Simulation summary

Within GGA-PBEsol, WTiSi2 (P4mm) is found to have a volume of 14.1 Å³/atom.
Sc2LaNC2 (P-3m1, No. 164) was studied in GGA-PBEsol, where its lowest optical phonon at the zone centre (negative if imaginary) equals 114.2 cm⁻¹.
Within HSE, MgLa2HfO6 (C2/m) is found to have a calculated band gap of 5.75 eV.
FeTiNb (Imma, No. 74) was studied in GGA-PBEsol, where its bulk modulus equals 188 GPa.
CdPb4S5 (R-3m, No. 166) was studied in revPBE0, where its volume equals 25.7 Å³/atom.
Within r2SCAN+rVV10, Cd2K2OSe2 (C2/m, No. 12) (+3% (010) biaxial strain) is found to have an energy relative to the unstrained cell of 7.682 meV/atom and a mean in-plane stress, positive in tension of 1.612 GPa.
Within AM05, AlNiSc2 (P4/mmm, No. 123) is found to have a volume of 17.1 Å³/atom.
HfTa2C2Si (I4mm, No. 107) was studied in WC, where its calculated band gap equals 0.00 eV.
Within PET-OMAD-S (machine-learned potential), magnesium zirconate (MgZrO3) (R3c, No. 161) is found to have a volume of 11.4 Å³/atom.
Within RS-DDH, K5ClI4 (Immm, No. 71) is found to have a calculated smallest direct gap of 6.389 eV.
Within HSE, Ga3PNSb (Cm, No. 8) is found to have a formation energy of -0.05 eV/atom.
AgCuZr4 (P4/mmm, No. 123) was studied in r²SCAN, where its volume equals 20.3 Å³/atom.
Si7C5 (P31m, No. 157) was studied in GGA-PBEsol, where its volume equals 11.7 Å³/atom.
Within r²SCAN, MnFe2Co3 (P4/mmm) (remark: without LO-TO splitting) is found to have a highest zone-center phonon of 325 cm-1.
GaAlPt5 (P4/mmm, No. 123) was studied in r²SCAN, where its volume equals 15.6 Å³/atom.
ZnRhMg (I4mm, No. 107) was studied in r²SCAN, where its volume equals 14.9 Å³/atom.